crystal; space group; system; measured; functional; remark; theoretical energy band gap [eV]
TaMoIrRh; Pmmm; -; -; DFT-PBEsol; -; 0.0
Mn3Ge; Pm-3m; +3% strain along [001], no Poisson relaxation; unstrained Mn3Ge (phase not stated): band gap 0 eV (a metal, no gap); DFT (LDA); -; 0.0
B4NP2As; Pm; -; -; r2SCANh; doubtful; 0.9
Ag2BiScSe4; Amm2; -; -; PBE0; -; 2.1
Mo3Ru3Ga2; R3m; ε_biax = +3% in the (0001) plane, all other strains zero; -; hybrid DFT (HSE06); -; 0.0
KCu2PO4; I-42m; -; -; LC-ωPBE; -; 8.0
Sr2MgTe3; P-3m1; P-3m1 configuration, 33% heteroatomic pairs; -; hybrid DFT (HSE06); -; 2.4
CH7P7O4; Pc; -; -; optB86b-vdW; -; 1.2
PbH4; C2/c; under 2 GPa; -; DD-r2SCANH; -; 5.6
SnSiN2; Ima2; at 5 GPa; -; B1WC; -; 1.1
Ti2N2Se; P-3m1; -; -; DFT-PBEsol; -; 0.0
Y3Ni2MnAl3; P-62m; -; -; DFT (LDA); -; 0.0
Y4SeTe2; R-3m; -; -; SG4; -; 0.0
ScPdGa; P-62m; -; -; DFT (LDA); -; 0.0
Cu; R-3m; -; Cu (Fm-3m): band gap 0 eV (a metal, no gap); hybrid DFT (HSE06); -; 0.0
Ti3GaC; Pm-3m; +1.5% (001) biaxial strain; -; vdW-DF; -; 0.0
CrAg7; I4/mmm; -; -; DFT-PBEsol; not the ground state; 0.0
LaNiO2; P4/mmm; +0.8% uniaxial strain along [001]; -; hybrid DFT (HSE06); -; 0.0
NaLiRaSnSe4; I-4; -1.6% biaxial strain in the (001) plane; -; hybrid DFT (HSE06); -; 3.0
Sr2AsCl; R-3m; -; -; HISS; -; 2.3
AgAuS; C2/c; -; -; HSE06+D3; -; 1.2
YCrFeCoC; Pmmm; -1.5% biaxial strain in the (001) plane; -; optPBE-vdW; -; 0.0
Pd6AlPb; Amm2; -; -; hybrid DFT (HSE06); -; 0.0
Rh2GeAs; Pmc21; -; -; hybrid DFT (HSE06); -; 0.0